1. gallium indium phosphide Ga2InP3 (No. 156): PET-OMAD-S (machine-learned potential) volume 22 A^3/atom
2. niobium tungsten sulfide NbW3S8 (No. 187), -3% biaxial strain in the (0001) plane: GFN1-xTB (tight binding) volume 16 A^3/atom
3. Bi2Sb2Se3STe2 (No. 8): PBE+D3(BJ) volume 28 A^3/atom
4. titanium tungsten oxide TiWO5 (No. 25): PET-OMAD-S (machine-learned potential) volume 13 A^3/atom